Task: estimate the r2SCAN+rVV10 result for a free-standing (100) slab of monoclinic (P21/c) HfO₂ with 6 cation layers (each surface carrying 1 added HF per 27 Å²) (remark: not checked against measurements).
Answer: surface stress along the cell's 5.18 Å edge (positive if tensile) 0.67 N/m, surface stress perpendicular to the cell's 5.18 Å edge (positive if tensile) -0.24 N/m and magnitude of the shear surface stress along the cell's 5.18 Å edge 0.00 N/m